DFT results

- amorphous oxide with a metal composition of In:Ga:Zn = 3:1:2, Zn atom (neighbours O at 1.95, 1.96 and 1.96 Å; nearest metal Ga at 2.89 Å; 1.72 Å from the defect) at an O vacancy with one H 3.6 Å away (charge 0; as H on metal; the missing O was bonded to 3 In and 1 Ga; the metals nearest to the vacant site are Zn at 1.7 Å, Ga at 1.8 Å, In at 2.5 Å, Zn at 2.9 Å and Zn at 3.5 Å): r²SCAN (remark: a learned potential made the glass; this form is never the stable one in HSE06) net s spin on the atom (in its PAW sphere) 0.035 electrons, net p spin on the atom (in its PAW sphere) 0.041 electrons, net d spin on the atom (in its PAW sphere) 0.009 electrons
- amorphous In-Ga-Zn oxide (In:Ga:Zn = 10:1:1), In atom (neighbours O at 2.03, 2.07, 2.10 and 2.15 Å; nearest metal In at 3.21 Å; 2.39 Å from the defect) at an O vacancy holding one H (charge 0; as H on metal; the missing O was bonded to 2 In and 1 Ga; nearest metals In at 2.1 Å, Ga at 2.2 Å, In at 2.4 Å, Zn at 3.8 Å and In at 3.9 Å): LAK on r²SCAN geometries (remark: a learned potential made the glass; it may ionize in a larger cell; this form is never the stable one in HSE06) net s spin on the atom (in its PAW sphere) 0.005 electrons, net p spin on the atom (in its PAW sphere) 0.007 electrons, net d spin on the atom (in its PAW sphere) 0.006 electrons
- amorphous oxide of Ga and Zn in the atomic ratio 1:2, O atom (neighbours Zn at 1.88 Å (which has 2 O), Zn at 1.99 Å (4 O), Zn at 2.10 Å (5 O), Zn at 2.13 Å (4 O); 2.88 Å from the defect) at an O vacancy holding one H (charge 0; as H on metal; the missing O was bonded to 2 Ga and 1 Zn; nearest metals Zn at 1.6 Å, Ga at 1.9 Å, Ga at 2.1 Å, Zn at 3.1 Å and Zn at 3.5 Å): HSE06 on r²SCAN geometries (remark: a learned potential made the glass; this form is never the stable one in HSE06) net s spin on the atom (in its PAW sphere) 0.003 electrons, net p spin on the atom (in its PAW sphere) 0.052 electrons
- amorphous oxide of Ga and Zn in the atomic ratio 1:1, O atom (neighbours Ga at 1.91 Å (which has 4 O), Ga at 1.94 Å (4 O), Zn at 2.03 Å (4 O), Zn at 2.19 Å (3 O); 3.31 Å from the defect) at an O vacancy holding one H (charge 0; as H on metal; the missing O was bonded to 1 Ga and 3 Zn; nearest metals Zn at 1.7 Å, Zn at 2.0 Å, Ga at 2.2 Å, Zn at 2.7 Å and Zn at 3.0 Å): r²SCAN (remark: a learned potential made the glass; it may ionize in a larger cell; this form is never the stable one in HSE06) net s spin on the atom (in its PAW sphere) 0.006 electrons, net p spin on the atom (in its PAW sphere) 0.034 electrons
- amorphous oxide of In and Zn in the atomic ratio 5:1, H atom (neighbours In at 1.86 Å (which has 4 O), In at 2.17 Å (4 O), In at 2.43 Å (4 O); nearest O at 2.88 and 3.04 Å) at an O vacancy holding one H (charge 0; as H on metal; the missing O was bonded to 3 In; nearest metals In at 2.1 Å, In at 2.1 Å, In at 2.2 Å, In at 3.1 Å and Zn at 3.5 Å): r²SCAN (remark: a learned potential made the glass; the structure isn't a minimum in HSE06; it may ionize in a larger cell; this form is never the stable one in HSE06) net s spin on the atom (in its PAW sphere) 0.010 electrons
- amorphous oxide of In and Zn in the atomic ratio 2:1, In atom (neighbours O at 2.07, 2.18, 2.18, 2.20 and 2.32 Å; H at 2.00 Å; nearest metal In at 3.06 Å; 2.0 Å from the defect) at an O vacancy holding one H (charge 0; as H on metal; the missing O was bonded to 3 In; nearest metals In at 1.8 Å, In at 2.3 Å, In at 2.3 Å, Zn at 3.1 Å and In at 3.5 Å): r²SCAN (remark: a learned potential made the glass; it may ionize in a larger cell; this form is never the stable one in HSE06) net s spin on the atom (in its PAW sphere) 0.011 electrons, net p spin on the atom (in its PAW sphere) 0.013 electrons, net d spin on the atom (in its PAW sphere) 0.010 electrons
- amorphous oxide with a metal composition of In:Ga:Zn = 2:1:2, H atom (neighbours Zn at 1.64 Å (which has 3 O), Ga at 1.66 Å (4 O), In at 2.23 Å (4 O); nearest O at 2.33 and 2.48 Å) at an O vacancy with one H 3.6 Å away (charge 0; as H on metal; the missing O was bonded to 1 In, 1 Ga and 1 Zn; the metals nearest to the vacant site are In at 1.9 Å, In at 2.0 Å, In at 2.1 Å, In at 3.3 Å and In at 3.8 Å): r²SCAN (remark: a learned potential made the glass; this form is never the stable one in HSE06) net s spin on the atom (in its PAW sphere) 0.005 electrons
- amorphous oxide of In and Ga in the atomic ratio 2:1, O atom (neighbours Ga at 1.87 Å (which has 3 O), In at 2.14 Å (5 O), In at 2.25 Å (5 O), In at 2.33 Å (6 O); 2.59 Å from the defect) at an O vacancy (charge +1; the missing O was bonded to 2 In and 1 Ga; nearest metals Ga at 1.8 Å, In at 2.1 Å, In at 2.3 Å, In at 3.2 Å and Ga at 3.3 Å): HSE06 on r²SCAN geometries (remark: a learned potential made the glass; the structure isn't a minimum in HSE06; it may ionize in a larger cell; this form is never the stable one in HSE06) net s spin on the atom (in its PAW sphere) 0.008 electrons, net p spin on the atom (in its PAW sphere) 0.047 electrons